Calculated properties

[r2SCAN meta-GGA] coincidence interface of Cu(111) with N-terminated TiN(111), lattices matched 4:3 by surface cells, in-plane rotation 30°, TiN lattice strained to fit by -2.4% and -2.4% (remark: an idealized interface): lowest formation energy of an interfacial Cu vacancy (against bulk Cu) = 0.26 eV, lowest formation energy of an interfacial Cu interstitial (against bulk Cu) = 2.95 eV
[r2SCAN meta-GGA] coincidence interface of Cu(111) with N-terminated wurtzite AlN(000-1), lattices matched 13:9 by surface cells, in-plane rotation 13.9°, AlN lattice strained to fit by -2.2% and -2.2% (remark: an idealized interface; the clean interface may be only metastable): lowest formation energy of an interfacial Cu vacancy (against bulk Cu) = 0.44 eV, lowest formation energy of an interfacial Cu interstitial (against bulk Cu) = 0 eV